Computed values

r²SCAN on HSE06 geometries run on HfO2 (space group No. 29), Ta at the Hf position next to Sr at the Hf position, charge 0, spin 1/2, about C1 symmetry, nucleus: Hf with 7 O at 2.02 to 2.25 Å, 2.08 Å from the atom with the most spin (remark: this charge is never the stable one; the electron may be partly the host's own) finished: local spin population from Voronoi analysis = -0.012 electrons
DD-PBE0 on HSE06 geometries run on 4H-SiC (space group No. 186), Be at the Si position next to Al at the Si position, 4H polytype, charge 0, spin 1/2, on the hexagonal site of Si and the quasi-cubic site of Si, about Cs symmetry, nucleus: C with 1 Be at 1.80 Å and 3 Si at 1.87 to 1.89 Å, 3.16 Å from the atom with the most spin (remark: the ground state is unsure; may be spin-contaminated) finished: local spin population from Voronoi analysis = 0.065 electrons